Calculated properties

| compound | space group | functional | remark | result |
|---|---|---|---|---|
| Sb8Te3 | R-3m | r2SCAN+rVV10 | - | elastic tensor component C11 89.4 GPa; elastic tensor component C12 25.3 GPa; elastic tensor component C13 24.0 GPa; elastic tensor component C33 35.8 GPa; elastic tensor component C44 34.8 GPa; elastic tensor component C14 -19.5 GPa |
| Sr2Pt4In3 | Cmce | r2SCAN | - | mean atomic volume 21.6 A^3/atom |
| La3Cu4Ga2 | C2/m | r2SCAN | - | unscreened intraband plasma energy 3.33 eV; lowest unscreened intraband plasma energy over electric-field directions 2.64 eV; lowest bulk plasmon energy 12.50 eV; plasmonic quality factor −ε1/ε2 at 633 nm 0.47; solar-weighted absorptance of an optically thick sample 38 %; luminous transmittance of a 10 nm thick film 33 % |
| Ti3MnB4 | Pmmm | r2SCAN | - | Fermi-level density of states 0.25 per eV per atom |
| Y3Co7Ni2 | R-3m | r2SCAN | - | ⟨q_Bader⟩(Y) 1.55 e; ⟨q_Bader⟩(Co) -0.52 e; ⟨q_Bader⟩(Ni) -0.49 e |
| Fe2V3Sb(PO4)6 | P1 | r2SCAN+U | - | energy separation between the spin-up and spin-down valence band maxima 0.08 eV; opposite-spin CBM relative to the overall CBM 0.12 eV |
| Ba4Pd2Au | I-42d | r2SCAN | - | mean atoms-in-molecules (AIM) basin volume for Ba 30.3 Å³; mean atoms-in-molecules (AIM) basin volume for Pd 39.9 Å³; mean atoms-in-molecules (AIM) basin volume for Au 41.4 Å³ |
| Cs2Rb4Au2O | I4/mmm | r2SCAN | - | calculated band-gap energy (incl. SOC) 0.00 eV |
| Cs(NH3)2NH2 | C2221 | r2SCAN+rVV10 shifted to the HSE06 gap | - | real part of the refractive index for E ∥ a at 589 nm 1.59; n (E ∥ b, λ = 589 nm) 1.66; index of refraction along c at a wavelength of 589 nm 1.58 |
| SrPt6P2 | Pa-3 | r2SCAN | metallic, and in good metals electrons carry most of the heat | ratio of bulk modulus to shear modulus 3.48; speed of longitudinal sound waves 4.23 km s⁻¹; S-wave velocity VS 1.93 km s⁻¹; average elastic wave velocity vm 2.17 km s⁻¹; Debye characteristic temperature 251 K; minimum lattice thermal conductivity 0.68 W/(m·K) |
| ThPt3Si | I4mm | r2SCAN | - | Im ε_inter at ħω = 0.5 eV 28; Im ε_inter at ħω = 0.75 eV 38; Im ε_inter at ħω = 1 eV 47; Im ε_inter at ħω = 1.25 eV 36; Im ε_inter at ħω = 1.5 eV 29; Im ε_inter at ħω = 2 eV 10 |
| Nb2AlB6 | P6/mmm | r2SCAN | - | intraband plasma frequency 5.83 eV; √⟨v_F²⟩ 7.16 ×10⁵ m/s; ρ·λ 10.8 ×10⁻¹⁶ Ω m²; ωp,min 5.35 eV; maximum plasma frequency 6.05 eV; ρλ along the most favorable axis 10.4 ×10⁻¹⁶ Ω m² |
| ScZrRu2 | P4/mmm | r2SCAN | - | formation enthalpy -0.70 eV per atom |
| Y6SnSi2Te3 | C2/m | r2SCAN+rVV10 | - | unscreened intraband plasma energy 1.82 eV; lowest unscreened intraband plasma energy over electric-field directions 1.70 eV; lowest bulk plasmon energy 15.05 eV; solar-weighted absorptance of an optically thick sample 60 %; luminous transmittance of a 10 nm thick film 41 %; hyperbolic spectral bandwidth Δ(ħω) 0.00 eV |
| AlP2O6F | C2/c | r2SCAN | - | formation enthalpy -2.64 eV per atom |
| Cs4Cl3F | Cmmm | r2SCAN+rVV10 | - | electron mass parallel to the c-axis 0.42 m_e; effective mass of electrons along the crystallographic a axis 0.43 m_e; electron effective mass along [010] 0.43 m_e |
| Ce4MnBr5 | C2/m | r2SCAN+rVV10 | - | electron effective mass along [010] 3.0 m_e; electron effective mass along a direction 4° from [001] 7.7 m_e |
| FrGdTe2 | R-3m | r2SCAN+rVV10 | - | ⟨q_Bader⟩(Fr) 0.76 e; ⟨q_Bader⟩(Gd) 1.78 e; ⟨q_Bader⟩(Te) -1.27 e |
| YPt7P2 | I4/mmm | r2SCAN | - | elastic tensor component C11 254 GPa; elastic tensor component C12 193 GPa; elastic tensor component C13 174 GPa; elastic tensor component C33 258 GPa; elastic tensor component C44 48.6 GPa; elastic tensor component C66 72.6 GPa |
| LaRhPtP2 | P4/nmm | r2SCAN | - | N(EF) with SOC 0.40 per eV per atom; atomization energy per atom with SOC 5.38 eV per atom |
| La2MgCu3Zn4 | P-4m2 | r2SCAN | - | 3d-projected electron count per Zn site in the occupied bands 10; normalized first moment of the occupied Zn 3d projected density of states about EF -7.37 eV |
| Mo4Ni2C | Fd-3m | r2SCAN | - | Fermi-level density of states 0.66 per eV per atom |
| Ti3WC4 | I4/mmm | r2SCAN | - | real part of the dielectric function at 633 nm 6.4; imaginary relative permittivity (2nk) at 633 nm 9.8 |
| AuRuF6 | C2/m | r2SCAN+rVV10 shifted to the HSE06 gap | - | calculated blueshift of the absorption onset from the bandgap 0.05 eV; direct absorption onset at α = 10 μm⁻¹ 1.36 eV; direct contribution to the absorption coefficient at 589 nm 4.0 per μm; maximum theoretical PV efficiency for a 0.5-micrometer-thick absorber (direct absorption only) 31.1 % |